Computed values

formula & space group & case & functional & remark & isotropic ¹⁷O hyperfine coupling a [MHz] & axial ¹⁷O hyperfine coupling b (A∥ = a + 2b) [MHz] & quadrupole coupling eQVzz/h of ¹⁷O [MHz] & field-gradient asymmetry η & net spin on the atom (in its Voronoi cell) [electrons] & net s spin on the atom (in its PAW sphere) [electrons] \\
\hline
HfO2 & Pca21 & Ta on Hf's site, charge 0, spin 1/2, about C1 symmetry, nucleus: O with 3 Hf at 2.03 to 2.14 Å, 3.47 Å from the atom with the most spin & HSE06 & the electron may be partly the host's own & -6.04 & -0.95 & 1.83 & 0.54 & 0.010 & 0.001 \\